Calculated properties

| formula | symmetry | system | method | remark | result |
|---|---|---|---|---|---|
| the aqueous cleavage of the Si-O bond of SiF2-O in the ring SiF2O(SiH2O)3 (a cluster model of SiO2) by acid hydrolysis with H3O⁺ | - | 3 further explicit waters, etchant at 1 mol/L, associative path | PBE0-D3(BJ)/SMD//B3LYP-D4 | this method missed its lab check; probably too high, as the hydronium must stay beside the bond | relative Gibbs energy of the pre-reactive complex (25 °C, separated reactants as zero) 39.1 kJ/mol; first transition-state free energy referenced to the reactants at infinite separation (silicon–oxygen bond formation, 25 °C) 78.1 kJ/mol; free energy of intermediate 1 (adduct) at 25 °C with respect to the separated reactants 70.8 kJ/mol; ΔG(separated reactants → TS2) at 25 °C (H transfer) 79.9 kJ/mol; G(INT2, adduct) − G(separated reactants) at 25 °C 73.5 kJ/mol; Gibbs free energy change at 25 °C from the isolated reactants to the third transition state (transfer of hydrogen) 76.6 kJ/mol |
| CuAl₂ (copper dialuminide) | I4/mcm | 0.2 at.% Al-rich | RPBE + transition-state theory with r2SCAN vibrations | the same calculation in r2SCAN missed its lab check on diffusion in compounds; a lower path may exist | E_a of Al net-transport diffusivity (not tracer) at 300 °C, ∥ c 1.08 eV; log10 D_Al (cm²/s) at 100 °C, ∥ c, net transport, not tracer -19.5; log10 D_Al (cm²/s) at 300 °C, ∥ c, net transport, not tracer -14.3; log10 D_Al (cm²/s) at 400 °C, ∥ c, net transport, not tracer -12.9 |
| wz-GaN:Sr,Ge with 12.5% Sr and 12.5% Ge as percentages of all cation sites | - | zero stress, one Ga₃₆Sr₆Ge₆N₄₈ special quasirandom structure (SQS), single-domain | r2SCAN+rVV10 | not checked against measurements | elastic stiffness coefficient c11 (Voigt notation) 271 GPa; elastic stiffness coefficient c12 (Voigt notation) 124 GPa; elastic stiffness coefficient c13 (Voigt notation) 96 GPa; elastic stiffness coefficient c33 (Voigt notation) 298 GPa; elastic stiffness coefficient c44 (Voigt notation) 72 GPa |
| free-standing (011) slab of monoclinic (P21/c) ZrO₂ with 8 cation layers | - | NH₃ adsorbed on both faces, 3 per 38 Å² on each | r2SCAN+rVV10 | not checked against measurements | mean bond length in cation plane 1 from each surface, averaged over both sides 2.159 Å; mean bond length in cation plane 2 from each surface, averaged over both sides 2.138 Å; mean bond length in cation plane 3 from each surface, averaged over both sides 2.139 Å; mean bond length in cation plane 4 from each surface, averaged over both sides 2.142 Å |
| β-ditantalum hydride | - | crystal structure from r²SCAN, cell edges a, b, c in order of increasing length | LAK + Boltzmann transport with a constant mean free path | the same calculation in r2SCAN missed its lab check | 1/(e·abs(mean R_H)) at 295 K 3.70 ×10²² cm⁻³; carrier Hall mobility normalised to a mean free path of 1 nm at 295 K 1.79 cm²/(V s) |
| a-HfO₂ (6.7 OH/nm²) | - | HfCl4 adsorbed on a full inhibitor layer of benzenethiol (bound by PhSH + OH* → C6H5S* + H2O; 4.2 per nm²), lateral cell area: 1.19 nm² | transition-state theory on r2SCAN+rVV10 | not checked against measurements; one patch of a glass that a learned potential made; with estimated vibrations | log10 of the molecular desorption rate constant in s⁻¹ at 150 °C 12.3 |
| PH adsorbed on the Mo (110) facet | - | - | rev-vdW-DF2 | - | minimum adsorbate–surface P–Mo distance 2.39 Å; P-H bond length of the adsorbed species 1.43 Å |
| surface formed by adsorbing HCl on bare AlN(101̄0) at an areal density of 9.7 nm⁻² | - | lateral cell area of 0.93 nm² | r2SCAN+rVV10 | a rebuilt layer, which a real surface needn't reach | number of broken back bonds per cell 3 |
| an intermediate of the gas-phase ligand exchange MoOCl3 + AlI3 → MoOCl2I + AlClI2 | - | doublet, with both the old and the new bonds | PW6B95-D3(BJ)//ωB97X-D3(BJ) | not checked against measurements | ΔH_298 with respect to the isolated reactants -120.7 kJ/mol |
| gas-phase reaction Ti(OMe)4 + H2 → TiH(OMe)3 + MeOH | - | - | r2SCAN-D4//PBE0-D3(BJ) | not checked against measurements; the saddle lies below the separated products | enthalpy of activation, ΔH‡, at T = 298 K for a single step, with separated reactants as the zero of enthalpy 126.8 kJ/mol |
| SiC (4H polytype, (0001) surface, one OH bound to each top Si) | - | reaction O-H* + MoCl5 → O-MoCl4* + HCl, lateral cell area: 0.98 nm² | r2SCAN+rVV10 | this method missed its lab check on barriers; a higher saddle may lie on the way; on the hexagonally stacked one of this polytype's two terraces | activation barrier relative to the adsorbed state 0.77 eV; transition-state level, with the zero of energy at the separated reactants 0.28 eV |
| dissociative (e,2e) reaction of gas-phase InOCl leading to neutral InO and the Cl⁺ ion | - | - | B2GP-PLYP-D3(BJ)//ωB97X-D3(BJ) | not checked against measurements | thermodynamic energy threshold E_thr at 0 K 16.17 eV |
| pair of neutral Zn and Rh atoms in vacuum | - | state: lowest found, ratio: interaction energy / unscreened nuclear repulsion energy | scalar-relativistic r2SCAN | not checked against measurements | screening function at r = 2.2 Å -0.000113 |
| short-circuited CoSi₂(001)/Hf₀.₅Zr₀.₅O₂(001)/CoSi₂(001) capacitor with a ferroelectric Pca2_1 film and Co-terminated electrodes | - | 8 cation planes thick, ordered alloy, fluorite-type CoSi2 strained to fit the film, abrupt single-domain model, polarization counted from cubic fluorite, polarized from bottom to top, with one O vacancy in the outermost layer at the bottom interface, one per 53 Å², neutral cell, planes counted from the interface that the polarization points away from | r2SCAN+rVV10 | not checked against measurements; the electrode is strained by up to 5.1% | defect-induced band-edge shift in cation plane 1 (referenced to E_F) -0.16 eV; defect-induced band-edge shift in cation plane 2 (referenced to E_F) -0.13 eV; defect-induced band-edge shift in cation plane 3 (referenced to E_F) -0.13 eV; defect-induced band-edge shift in cation plane 4 (referenced to E_F) -0.09 eV; defect-induced band-edge shift in cation plane 5 (referenced to E_F) -0.07 eV; defect-induced band-edge shift in cation plane 6 (referenced to E_F) -0.04 eV |
| clean Ru(0001) surface versus an a-SiO₂ surface with 4.1 OH groups per nm² | - | initial uptake of bis(ethylcyclopentadienyl)ruthenium after the inhibitor bis(dimethylamino)dimethylsilane (100 Pa; a layer with a one-molecule gap in each cell wherever it stays), partial pressure of the precursor: 10 Pa | transition-state theory on optB88-vdW//r2SCAN+rVV10 (no better than guessing on published processes) | r2SCAN+rVV10 missed its lab check on sticking probabilities; first steps on ideal surfaces, not a film's selectivity; one patch of a glass that a learned potential made; the limits are for a further step that takes 1 s or no time; the slab has a lower form; this approach missed its lab check on selectivity; uptake on Ru(0001) may be too high; uptake on SiO2 may be too high | lower bound on log10(r_uptake on Ru(0001) / r_uptake on SiO₂) at 150 °C 0.0; upper bound for the uptake rate on Ru(0001) relative to that on SiO₂, as log10, at 150 °C 23.3 |
| chlorine incorporated in place of oxygen in an amorphous oxide of In, Ga and Zn in the atomic ratio 2:2:1 | - | Fermi level at the conduction band edge, reference states ½Cl₂ and ½O₂, oxygen site with original nearest neighbors Ga (1.86 Å) and In (2.09, 2.23 Å) | HISS | a learned potential made the glass; not checked against measurements; one site in one model | E^f (q = +1) 1.50 eV |